Computed values

Crystal & Space group & Case & Method & Remark & Result \\
\hline
baddeleyite (ZrO$_{2}$) & - & aluminum–fluorine complex (Al$_\text{Zr}$–F$_\text{i}$), defect charge -1, electron spin 1/2, point symmetry ~C1 & PBEsol on HSE06 geometries & this charge is never the stable one & integrated spin density summed over all Al sites 0.00 electrons; integrated spin density summed over all F sites 0.00 electrons; integrated spin density summed over all O sites 1.02 electrons; integrated spin density summed over all Zr sites -0.02 electrons \\
3C-SiC & - & aluminum–carbon complex (Al$_\text{Si}$–C$_\text{Si}$), 3C phase, 0 charge state, spin-1/2 state, near-Cs symmetry & hybrid DFT (HSE06) & - & integrated spin density summed over all Al sites 0.06 electrons; integrated spin density summed over all C sites 0.91 electrons; integrated spin density summed over all Si sites 0.04 electrons \\
wurtzite AlN & - & carbon–zirconium complex (C$_\text{N}$–Zr$_\text{Al}$), net charge -1, electron spin 1/2, roughly Cs local symmetry & DD-PBE0 on HSE06 geometries & - & integrated spin density summed over all Al sites 0.26 electrons; integrated spin density summed over all C sites 0.03 electrons; integrated spin density summed over all N sites 0.23 electrons; integrated spin density summed over all Zr sites 0.48 electrons \\
C & Fd-3m & Al on C's site next to Be on C's site, charge 0, spin 1/2, about Cs symmetry & PBEsol on HSE06 geometries & - & integrated spin density summed over all Al sites 0.05 electrons; integrated spin density summed over all Be sites 0.01 electrons; integrated spin density summed over all C sites 0.94 electrons \\
α-Al$_{2}$O$_{3}$ & - & germanium–yttrium complex (Ge$_\text{Al}$–Y$_\text{Al}$), defect charge 0, electron spin 1/2, point symmetry ~C3 & DD-PBE0 on HSE06 geometries & this charge is never the stable one & integrated spin density summed over all Al sites 0.02 electrons; integrated spin density summed over all Ge sites 0.40 electrons; integrated spin density summed over all O sites 0.59 electrons; integrated spin density summed over all Y sites 0.00 electrons \\
Si2N2O & Cmc21 & Al on Si's site next to B on Si's site, charge -1, spin 1/2, about C1 symmetry & r2SCAN on HSE06 geometries & - & integrated spin density summed over all Al sites 0.00 electrons; integrated spin density summed over all B sites -0.01 electrons; integrated spin density summed over all N sites 0.92 electrons; integrated spin density summed over all O sites 0.09 electrons; integrated spin density summed over all Si sites 0.01 electrons \\
wurtzite GaN & P6$_{3}$mc & aluminum–boron complex (Al$_\text{Ga}$–B$_\text{Ga}$), net charge +1, electron spin 1/2, roughly Cs local symmetry & PBEsol on HSE06 geometries & - & integrated spin density summed over all Al sites 0.00 electrons; integrated spin density summed over all B sites 0.00 electrons; integrated spin density summed over all Ga sites 0.00 electrons; integrated spin density summed over all N sites 0.99 electrons \\
beta-Ga2O3 & C2/m & Al on Ga's site next to Fe on Ga's site, charge 0, spin 5/2, on the Ga site with 6 O at a mean 2.00 Å and the Ga site with 6 O at a mean 2.00 Å, about C1 symmetry & hybrid DFT (HSE06) & - & integrated spin density summed over all Al sites 0.00 electrons; integrated spin density summed over all Fe sites 4.31 electrons; integrated spin density summed over all Ga sites 0.03 electrons; integrated spin density summed over all O sites 0.66 electrons \\
h-BN & - & aluminum–nitrogen complex (Al$_\text{B}$–N$_\text{B}$), defect charge +1, spin quantum number S = 1/2, quasi-C1 symmetry, lattice fixed at experiment & hybrid DFT (HSE06) & - & integrated spin density summed over all Al sites 0.01 electrons; integrated spin density summed over all B sites 0.09 electrons; integrated spin density summed over all N sites 0.89 electrons \\
ZrHfO$_{4}$ & Pc & aluminum–gallium complex (Al$_\text{Zr}$–Ga$_\text{Hf}$), spin-1/2 center of approximate C1 symmetry in the -1 charge state, polar o-phase, Hf and Zr ordered on alternate (001) planes & PBEsol on HSE06 geometries & this charge is never the stable one & integrated spin density summed over all Al sites -0.01 electrons; integrated spin density summed over all Ga sites 0.00 electrons; integrated spin density summed over all Hf sites 0.00 electrons; integrated spin density summed over all O sites 1.02 electrons; integrated spin density summed over all Zr sites -0.01 electrons \\
MgO & Fm$\bar{3}$m & aluminum–titanium complex (Al$_\text{Mg}$–Ti$_\text{Mg}$), charge +1, spin 1, approx. C2v & r2SCAN on HSE06 geometries & - & integrated spin density summed over all Al sites 0.01 electrons; integrated spin density summed over all Mg sites 0.07 electrons; integrated spin density summed over all O sites 0.28 electrons; integrated spin density summed over all Ti sites 1.65 electrons \\
hexagonal La$_{2}$O$_{3}$ & P$\bar{3}$m1 & aluminum–fluorine complex (Al$_\text{La}$–F$_\text{O}$), charge state 0, total spin 1/2, O site with CN = 6 (avg. O–La 2.73 Å), point group ≈ C1 & hybrid DFT (HSE06) & the cell is far too small for this state & integrated spin density summed over all Al sites 0.00 electrons; integrated spin density summed over all F sites 0.00 electrons; integrated spin density summed over all La sites 0.54 electrons; integrated spin density summed over all O sites 0.45 electrons \\
alpha-quartz GeO2 & P3121 & Al on Ge's site next to interstitial H, charge +1, spin 1/2, about C1 symmetry & hybrid DFT (HSE06) & HSE06, which gave the structure, may spread the hole too far & integrated spin density summed over all Al sites -0.01 electrons; integrated spin density summed over all Ge sites -0.01 electrons; integrated spin density summed over all H sites 0.00 electrons; integrated spin density summed over all O sites 1.03 electrons \\
cubic Y$_{2}$O$_{3}$ & Ia$\bar{3}$ & aluminum–germanium complex (Al$_\text{Y}$–Ge$_\text{Y}$), S = 1/2 center of charge 0 and roughly C1 symmetry, on one Y site coordinated by 6 O at 2.28 Å on average and another by 6 O at 2.28 Å on average & hybrid DFT (HSE06) & this charge is never the stable one & integrated spin density summed over all Al sites 0.00 electrons; integrated spin density summed over all Ge sites 0.50 electrons; integrated spin density summed over all O sites 0.47 electrons; integrated spin density summed over all Y sites 0.03 electrons \\